DFT results

- Cs$_{3}$Cd$_{2}$VS$_{6}$ (No. 15), start: HSE06: derived from G0W0@HSE06 widening of HSE06's gap by G0W0 0.72 eV
- K$_{2}$ZnO(O$_{2}$) (No. 36): derived from G0W0@HSE06 widening of HSE06's gap by G0W0 1.65 eV
- Na$_{5}$Cd$_{4}$ReO$_{10}$ (No. 12), start: HSE06: derived from G0W0@HSE06 widening of HSE06's gap by G0W0 0.67 eV
- PbCd$_{3}$O$_{2}$(OH)$_{4}$F$_{2}$ (No. 10): derived from G0W0@HSE06 widening of HSE06's gap by G0W0 1.16 eV
- Cs8MoAs14O4 (C2), start: HSE06: derived from G0W0@HSE06 widening of HSE06's gap by G0W0 0.75 eV
- K$_{12}$BiInSn$_{4}$O$_{18}$ (No. 8), start: HSE06: derived from G0W0@HSE06 widening of HSE06's gap by G0W0 1.40 eV
- Rb$_{2}$CdOF$_{2}$ (No. 71): derived from G0W0@HSE06 widening of HSE06's gap by G0W0 1.23 eV
- Cr3W2O15 (I-4), start: HSE06: derived from G0W0@HSE06 widening of HSE06's gap by G0W0 1.01 eV
- K4Pt5I6Cl12 (P-1), start: HSE06: derived from G0W0@HSE06 widening of HSE06's gap by G0W0 1.07 eV
- HgZnF4 (Cmc21): derived from G0W0@HSE06 widening of HSE06's gap by G0W0 1.81 eV
- hexagonal zinc telluride (No. 186): derived from G0W0@HSE06 widening of HSE06's gap by G0W0 0.46 eV
- Na$_{4}$CdO$_{3}$ (No. 14): derived from G0W0@HSE06 widening of HSE06's gap by G0W0 1.22 eV